DFT results

| formula | system | functional | remark | energy of adsorption before reaction, with negative values for bound states [eV] |
|---|---|---|---|---|
| clean silicon (001) 2×1 surface under an equibiaxial in-plane strain of +3.0% | reaction SiH2Cl2(g) → SiH2Cl* + Cl* (dissociative adsorption; the two halves go to facing atoms of two dimer rows) at whichever two nearby dimer atoms give the lowest path (bare Si and bare Si), 2.51 nm² cell | rev-vdW-DF2//r2SCAN+rVV10 | not checked against measurements; a bare dimer is flat rather than buckled in some state; on this stretched face a flat dimer may be lower; the surface has already gained unpaired spins | -0.37 |